{"compound": "trigonal MgCd2PAs", "space_group": "P3m1, No. 156", "system": "[11-20] axis strained uniaxially by +2.4%", "method": "MACE-MPA-0 (machine-learned potential)", "cell volume per atom [Å3/atom]": 22.3}
{"compound": "orthorhombic Ta2CSi", "space_group": "Pmc2_1, No. 26", "method": "r2SCAN meta-GGA", "cell volume per atom [Å3/atom]": 14.0}